Computed values

Crystal	System	Method	Remark	ΔE_diss(0 K) [eV]
gas-phase dissociation YEt2(OH) → YEt(OH) + C2H5	-	ωB97M-V//ωB97X-D3(BJ)	not checked against measurements	2.76
gas-phase dissociation VCl3(OSiMe3) → VCl3 + OSiMe3	-	r2SCAN-D4//ωB97X-D3(BJ)	not checked against measurements	4.23
the gas-phase dissociation V(NtBu)F3 → VF3 + NtBu	-	r2SCAN-D4//ωB97X-D3(BJ)	not checked against measurements	4.20
gas-phase dissociation Hf(OMe)4(py) → Hf(OMe)3(py) + OCH3	py: pyridine	PBE0-D3(BJ)//ωB97X-D3(BJ)	not checked against measurements	4.03